Calculated properties

4H-SiC, boron-scandium pair (B_Si–Sc_Si), 4H polytype, charge -1, spin 1/2, on the hexagonal site of Si and the quasi-cubic site of Si, about Cs symmetry, nucleus: C with 1 B at 1.74 Å and 3 Si at 1.89 Å, 2.71 Å from the atom with the most spin, mean of 2 alike by DD-PBE0 on HSE06 geometries => isotropic ¹³C hyperfine coupling a 14.2 MHz, axial ¹³C hyperfine coupling b (A∥ = a + 2b) 3.01 MHz, net spin on the atom (in its Voronoi cell) 0.026 electrons